Computed values

* (11-20) PdAg3 surface (space group P-6m2), 8.4 Å thin film: r²SCAN γ_surf 1.2 J m⁻²
* Ni4GeSi3 (space group R3): r²SCAN electronic density of states near the Fermi level (within about 0.4 eV) 0.352 states/eV per atom
* β-gallium telluride: PBE+D3(BJ) formation enthalpy -0.3 eV per atom; vs expt.: GaTe (C2/m): formation enthalpy -78.8 kJ/mol (298 K, calorimetry)
* WMoSi4 (space group C2/m): PET-OMAD-S (machine-learned potential) (remark: without LO-TO splitting) maximum zone-center phonon frequency (no LO-TO splitting) 429 cm-1
* InAl2N3 (space group P3m1), neutral Al vacancy (VAl) (site 4 of 4), 48-atom supercell, referenced to the pure elements: r²SCAN defect formation energy 8.3 eV
* (110) rutile iridium oxide surface, 6.3 Å thin film: r2SCAN+D3(BJ) γ_surf 2.0 J m⁻²
* (001) Ru2Rh surface (space group C2/c), 10.6 Å thin film: GGA-PBEsol electron work function 5.3 eV
* (111) strontium hydride surface (space group Fm-3m), 16.9 Å thin film: GGA-PBE electron affinity 2.7 eV
* 1T-hafnium diselenide, atomically thin sheet, 4 monolayers: SevenNet-l3i5+D3(BJ) (machine-learned potential) cleavage energy 0.4 J m⁻²
* Ti2AlN3 (space group P-1), neutral N vacancy (site 3 of 4), 36-atom cell, from the pure elements: r²SCAN defect formation energy 3.3 eV
* Cu2CdSnO4 (space group P312): GGA-PBEsol (remark: doubtful) electronic density of states near the Fermi level (within about 0.4 eV) 0.170 states/eV per atom
* TiNbC (space group P3m1): SevenNet-l3i5 (machine-learned potential) frequency of the lowest Γ-point optical mode (negative values denote imaginary frequencies) 196.7 cm-1
* (110) NiCuZn2 surface (space group P4/mmm), 3.8 Å thin film: GGA-PBE γ_surf 1.3 J m⁻²
* (11-20) Si3C surface (space group R3m), 4.9 Å thin film: GGA-PBEsol average distance from each atom to its closest neighbor 1.977 Å, slab thickness d between the centres of the outermost atoms 4.488 Å, minimum nearest-neighbour distance 1.806 Å
* (100) MgZnO2 surface (space group Pmn21), 9.9 Å thin film: GGA-PBE ionization potential 5.8 eV
* indium antimonide, slab cut parallel to the (100) plane, thickness ≈ 12 Å: GGA-PBE electronic density of states near the Fermi level (within about 0.2 eV) 0.350 states/eV per atom
* Hf2ZrNi3Al3 (space group Amm2): GGA-PBE electronic density of states near the Fermi level (within about 0.4 eV) 0.490 states/eV per atom
* Nb2CS2, Sb on the S site (SbS) in a sheet, 12.5% Sb substitution: GGA-PBEsol (remark: doubtful) electron work function 5.6 eV
* LiNbS3 (space group R3c), (11-20) surface, 9.5 Å film: GGA-PBE average distance from each atom to its closest neighbor 2.313 Å, slab thickness d between the centres of the outermost atoms 10.03 Å, minimum nearest-neighbour distance 2.164 Å
* CdCoO2 (space group R-3m), Ga on the Cd site (GaCd), 14.3% Ga substitution: GGA-PBEsol lattice parameter a 3.088 Å, c-axis lattice parameter 15.80 Å, average distance from the impurity site to the 6 nearest atoms 2.022 Å, ΔV_atom/V_atom -0.479 %
* (100) HfTi5N6 surface (space group C2/m), 19.4 Å thin film: r²SCAN γ_surf 1.8 J m⁻²
* CdBiS2Cl (space group Pnma), (001) surface, 6.3 Å film: MACE-MPA-0+D3(BJ) (machine-learned potential) γ_surf 0.6 J m⁻²
* CsSn2Cl5 (space group I4/mcm): r²SCAN formation enthalpy -1.5 eV per atom
* scandium oxide (space group R-3c): GGA-PBE calculated band gap Eg 4.2 eV; vs expt.: Sc2O3 (Ia-3): band gap 5.7 eV
* (110) NaCl-type gadolinium monosulfide surface, 5.9 Å thin film: GGA-PBEsol (remark: not the ground state; doubtful) electronic density of states near the Fermi level (within about 0.2 eV) 1.103 states/eV per atom, degree of spin polarisation around EF -32.02 %
* ScHfRu2 (space group P4/mmm): GGA-PBE electronic density of states near the Fermi level (within about 0.2 eV) 0.461 states/eV per atom, mean magnitude of the group velocity on the Fermi surface 6.014 10⁵ m/s, isotropic shear modulus μ (Hill approximation) 80.89 GPa, aggregate Young's modulus Y (VRH) 209.2 GPa, elastic modulus C11 321.5 GPa, elastic modulus C12 97.12 GPa
* Al2GaP2As (space group Imm2), (010) surface, 5.9 Å film: PET-OMat-S (machine-learned potential) γ_surf 0.9 J m⁻²
* (001) cristobalite-type germanium dioxide surface (space group P41212), 5.5 Å thin film: MACE-MPA-0 (machine-learned potential) γ_surf 1.4 J m⁻²
* Cd3Hg5Zn2Te10 (space group P1): optB88-vdW (remark: doubtful: it includes the strain energy of another functional's geometry) formation enthalpy -0.2 eV per atom
* Ga2TeSe (space group P3m1), atomically thin sheet, layer number N = 1: PBE+D3(BJ) average distance from each atom to its closest neighbor 2.518 Å, distance between the outermost atomic planes 4.920 Å, lattice parameter a 3.931 Å
* (100) GaAlN2 surface (space group Pmn21), 7.9 Å thin film: PET-OMAD-S+D3(BJ) (machine-learned potential) γ_surf 2.5 J m⁻²
* Ti4CN3 (space group P4/mmm): WC (remark: doubtful: it includes the strain energy of another functional's geometry) formation enthalpy -1.9 eV per atom